Simulation summary

Task: estimate the scalar-relativistic r²SCAN result for a two-atom system of uncharged I and Os in free space (lowest electronic state found).
Answer: highest occupied molecular orbital energy at a separation of 1.5 Å -4.38 eV, highest occupied molecular orbital energy at a separation of 1.6 Å -4.98 eV, highest occupied molecular orbital energy at a separation of 1.8 Å -5.01 eV, highest occupied molecular orbital energy at a separation of 2 Å -4.77 eV, highest occupied molecular orbital energy at a separation of 2.2 Å -4.72 eV and highest occupied molecular orbital energy at a separation of 2.4 Å -4.78 eV

Q: What does PBE0-D3(BJ)//ωB97X-D3(BJ) give for the gas-phase dissociative ionization e⁻ + CH2FCH=CH2 → CHFCHCH2 + H⁺ + 2 e⁻ (parent molecule: 3-fluoropropene)?
A: The thermochemical threshold Eth(0 K) is 16.97 eV.